First-principles data

the aqueous cleavage of the Ge-Ge bond of Ge(GeH3)(OH)2-GeH3 (a cluster model of germanium) by HF with H3O⁺ (3 more waters included explicitly, 1 mol dm⁻³ etchant with its components already associated, proceeds associatively) was studied in ωB97M-V/SMD//B3LYP-D4 (remark: this method missed its lab check), where its reactant-complex free energy at 25 °C, referenced to the free reactants equals 2.7 kJ/mol, its ΔG‡(TS1) relative to separated reactants (Ge–F formation + 2 H transfers, 25 °C) equals 27.0 kJ/mol, its relative Gibbs energy of intermediate 1 (adduct, 25 °C, separated reactants = 0) equals -1.0 kJ/mol, its G(TS2) − G(separated reactants) for Ge–Ge breaking with 2 H transfers at 25 °C equals 140.1 kJ/mol, its G_rel of intermediate 2 after bond scission and attachment of a new group to the center (25 °C, reference: separated reactants) equals 136.3 kJ/mol and its relative Gibbs energy of the post-reaction complex (25 °C, separated reactants as zero) equals -12.8 kJ/mol.

α-tungsten diphosphide (r2SCAN-optimized geometry with lattice parameters b < c < a) was studied in PBEsol + Boltzmann transport with a constant relaxation time (remark: the same calculation in r2SCAN missed its lab check on Hall coefficients for a constant mean free path; a component's sign depends on the scattering that is assumed; so anisotropic that a polycrystal's value can lie far from the mean), where its directionally averaged low-field Hall coefficient R0 at T = 295 K equals -6.13 ×10⁻¹⁰ m³/C.

Within HSE06-D3(BJ)//r2SCAN+rVV10, the etch step Br2(g) → Br (on 1 Hf and 1 O) + Br (on 2 Hf) (Br2 breaking its Br-Br bond) on bare monoclinic HfO2(001) (1.06 nm² cell) (remark: not checked against measurements; a higher saddle may lie on the way; the saddle covers only a later part of the step; the saddle covers only part of the step; the surface is metastable, as it has a lower form) is found to have a reverse activation barrier, Ea,rev of 0.47 eV.

The reaction Ru(acac)* → Ru(acac)(g) at the added Ru atom (originally bonded to 3 Ru) on Ru(0001) with a single adatom (1.57 nm² surface cell) was studied in RPBE//r2SCAN+rVV10 (remark: not checked against measurements; another spin state is close in energy; its electronic state is in doubt), where its desorption energy of the volatile etch product equals 3.62 eV.

In-doped wurtzite Ga0.75Sc0.25N with In on 16.7% of cation sites (zero stress, single Ga28Sc12In8N48 SQS, monodomain state) was studied in r2SCAN (remark: not checked against measurements), where its elastic stiffness constant C11 equals 276 GPa, its elastic stiffness constant C12 equals 131 GPa, its elastic stiffness constant C13 equals 114 GPa, its elastic stiffness constant C33 equals 249 GPa and its elastic stiffness constant C44 equals 73 GPa.

Within B3LYP-D4/C-PCM, the aqueous cleavage of the Si-O bond of Si(CH3)3-OSi(OH)3 (a cluster model of a silylated oxide or low-k film) by H2F3⁻ (3 further explicit waters, etchant at 1 mol/L, direct path with no adduct) (remark: this method missed its lab check) is found to have a free energy rise between the two structures that determine the ωB97M-V barrier (25 °C) of 91.2 kJ/mol.

Within PBEsol, a 6-atom Sn cluster on Ti(0001) (lowest flat-lying form) (remark: the program warned about an electronic state; the slab's magnetism may be an artefact) is found to have a shortest Sn-Sn distance in the cluster of 2.90 Å, a d_min to surface Ti of 2.66 Å, a cluster-projected net spin moment, Hirshfeld scheme of 0.0 μ_B and an adhesion energy of the cluster to the support, without cluster relaxation energy (positive = attractive) of 17.02 eV.

A Zn atom (neighbours O at 1.98, 2.00 and 2.05 Å; H at 1.62 Å; nearest metal Zn at 3.00 Å; 1.62 Å from the defect) at an O vacancy holding one H (charge -1; as H on metal; the missing O was bonded to 1 Ga and 2 Zn; nearest metals Ga at 1.5 Å, Zn at 1.7 Å, Zn at 1.8 Å, Zn at 2.7 Å and Ga at 3.3 Å) in amorphous In-Ga-Zn oxide (In:Ga:Zn = 1:3:6) was studied in HSE06 on r2SCAN geometries (remark: such values missed their lab check; a learned potential made the glass; metals trap two of the electrons, and in HSE06 such forms are almost never as stable as charge +1), where its electric quadrupole interaction constant C_Q(⁶⁷Zn) equals 18.3 MHz and its EFG asymmetry parameter η equals 0.44.